rVV10 predicts that TaNbRu2 (P4/mmm) has a DOS near E$_F$ (about ±0.2 eV) of 0.858 states/eV per atom and a mean carrier speed at the Fermi energy of 4.049 10⁵ m/s.
GGA-PBEsol predicts that SiGeN2O (Cc) has a crystallographic density D$_x$ of 3.729 g/cm3, a mean nearest-neighbour distance of 1.699 angstrom, a cell length a of 9.148 angstrom, a b-axis length of 5.646 angstrom, a unit-cell edge length c of 4.991 angstrom and a cell angle beta (conventional cell) of 90.69 deg.
PBEsol+D3(BJ) gives the (11-20) surface of CuPt-ordered Ga2PAs (R3m) (5.9 Å film) an electron affinity χ of 4.88 eV.
GGA-PBEsol gives marcasite iron ditelluride(110) surface (Pnnm, No. 58) (11.9 Å thick film) (remark: doubtful) a DOS near E$_F$ (about ±0.2 eV) of 0.852 states/eV per atom.
PBE+D3(BJ) predicts that the neutral point defect V$_{Se}$ in trigonal selenium (P3$_2$21, No. 154) (supercell size: 27 atoms) has an average displacement of first-nearest-neighbor atoms away from the defect site of -0.216 angstrom and a maximum displacement of a host atom from its unrelaxed position of 0.257 angstrom.
PBE+D3(BJ) predicts that WHfS4 (Pmma) has a crystallographic density D$_x$ of 7.079 g/cm3, a mean nearest-neighbour distance of 2.445 angstrom, a cell length a of 11.98 angstrom, a b-axis length of 3.290 angstrom, a unit-cell edge length c of 5.837 angstrom and an average bond length from Hf to its 6 closest atoms of 2.529 angstrom.
GGA-PBE predicts that W2MoSi6 (Fmmm) has a K$_0$ of 214 GPa.
GGA-PBEsol predicts that the neutral point defect Se$_{i}$ in CuGaSSe (I2$_1$2$_1$2$_1$, No. 24) (supercell size: 32 atoms) has a maximum displacement of a host atom from its unrelaxed position of 0.963 angstrom.
GGA-PBEsol gives the neutral point defect Mg$_{Ta}$ in MgNbO$_6$Ta (P-42$_1$m, No. 113) (supercell size: 36 atoms) an average displacement of first-nearest-neighbor atoms away from the defect site of 0.071 angstrom and a maximum displacement of a host atom from its unrelaxed position of 0.163 angstrom.
PET-MAD-S 1.6 (machine-learned potential) predicts that AgAu$_2$F$_8$Na (I422, No. 97) has a v$_t$ (polycrystal) of 1.595 km/s and a Debye temperature from elastic constants of 219.4 K.
PBE+D3(BJ) predicts that a freestanding sheet of 2H-tantalum disulfide (P6$_3$/mmc, No. 194) (thickness of 3 layers) has a cleavage energy of 0.55 J/m2.
LAK gives the (010) surface of AgAlO2 (Pna21) (6.9 Å film) (remark: doubtful: it includes the strain energy of another functional's geometry) a γ$_{surf}$ of 1.62 J/m2.
PET-MAD-S 1.6 (machine-learned potential) predicts that AlInNSb (R3m, No. 160) has a lowest zone-center optical phonon frequency (negative if imaginary) of 71.78 1/cm.
PBE+D3(BJ) predicts that ordered InSe$_{0.5}$S$_{0.5}$ (Pm, No. 6) has a ΔH$_f$ of -0.53 eV atom⁻¹.
PBE+D3(BJ) gives a freestanding sheet of ordered GaTe$_{0.5}$Se$_{0.5}$ (P3m1, No. 156) (thickness of 2 layers) a mean nearest-neighbour distance of 2.514 angstrom, a vertical distance between the top and bottom atoms of 12.86 angstrom and a mean layer spacing of 7.844 angstrom.
PET-OMat-S (machine-learned potential) predicts that AsBiNi$_2$P$_2$ (P2$_1$, No. 4) has a G$_{VRH}$ of 45.98 GPa, a Young's modulus (Voigt–Reuss–Hill average) of 120.5 GPa, a highest phonon frequency at q = 0 for the cell used in the calculation of 353.3 1/cm and an energy of mixing ΔE$_{mix}$ (reference states: NiAsP and NiBiP, both in space group Pca21) of 38.25 meV atom⁻¹.
GGA-PBE predicts that CN$_2$TaW$_2$ (Amm2, No. 38) has a Debye temperature from elastic constants of 586.3 K.
r²SCAN+rVV10 predicts that a sheet of BN (P-6m2) (1 layer) has a cleavage energy of 0.36 J/m2.
PET-OMAD-S (machine-learned potential) gives AlGa$_2$P$_3$(11-20) surface (P3m1, No. 156) (3.9 Å thick film) a γ$_{surf}$ of 0.77 J/m2.
Measurements on Ga0.75Al0.25As (alloy, F-43m) find a band gap of 1.81 eV (film, 300 K, direct, reflectivity). PBEsol+D3(BJ) predicts that ordered Ga$_{0.75}$Al$_{0.25}$As (Amm2, No. 38) has a theoretical width of the largest electronic gap close to E$_F$ of 0.704 eV and a theoretical gap between the highest occupied and lowest unoccupied levels of 0.704 eV.
r²SCAN gives AlCuTa (Amm2, No. 38) a cell length a of 8.029 angstrom, a b-axis length of 5.032 angstrom and a unit-cell edge length c of 8.523 angstrom.
MACE-MPA-0 (machine-learned potential) predicts that HfMoC (P3m1) has a ΔH$_f$ of -0.45 eV atom⁻¹.
mBJ gives Cr$_2$MgSe$_4$ (Fd-3m, No. 227) a largest local magnetic moment (spin contribution) of 2.863 μ_B.
MACE-MPA-0 (machine-learned potential) predicts that ordered Mg$_{0.5}$Zn$_{0.5}$O (R-3m, No. 166) has a volume per atom of 9.9 Å³/atom.
GGA-PBEsol gives Mo$_5$Nb(010) surface (Cmmm, No. 65) (8.9 Å thick film) a mean nearest-neighbour distance of 2.662 angstrom, a film thickness measured between the outermost atomic centers of 6.818 angstrom and a minimum interatomic distance of 2.642 angstrom.
rev-vdW-DF2 gives a sheet of WMoTe4 (C2/m) (2 layers) an ionization potential of 5.01 eV.
r²SCAN+rVV10 gives a freestanding sheet of GeSb$_2$Se$_2$Te$_2$ (R3m, No. 160) (1L) (remark: doubtful) a work function of 4.94 eV.
LDA predicts that the point defect C$_{N}$ (site 2 of 6) in Al$_2$InN$_6$Sc$_2$Y (P1, No. 1) (16.7% C doping) (remark: doubtful: the moment doesn't fit the electron count, so bands are partly filled on this k-mesh) has a total magnetization of the cell of 0.600 μ_B and a largest local magnetic moment (spin contribution) of 0.318 μ_B.
rev-vdW-DF2 gives ordered PtS$_{0.4}$Se$_{1.6}$ (P-3m1, No. 164) a DOS near E$_F$ (about ±0.4 eV) of 0.231 states/eV per atom.
revPBE predicts that rock-salt nickel oxide(001) surface (12.6 Å thick film) (remark: not the ground state; doubtful: it includes the strain energy of another functional's geometry) has a γ$_{surf}$ of 0.45 J/m2.
GGA-PBE predicts that CrMoSi$_2$(001) surface (P2$_1$, No. 4) (14.1 Å thick film) (remark: doubtful: it includes the strain energy of another functional's geometry) has a γ$_{surf}$ of 2.21 J/m2.
GGA-PBE predicts that AgCuNi (Cmcm, No. 63) (remark: doubtful: it includes the strain energy of another functional's geometry) has an energy of mixing ΔE$_{mix}$ (reference states: NiCu$_2$ and NiAg$_2$, both in space group I4/mmm) of 53.93 meV atom⁻¹.